Calculated properties

AgBiCl4, sheet, +4% uniaxial strain along a shortest lattice vector; HSE06@PBE; calculated energy gap: 2.92 eV
VTi2ZrN4 (P2/m), +2% biaxial strain in the (010) plane, other dimensions held; PBE; total magnetic moment per atom: 0.12 Bohr magnetons per atom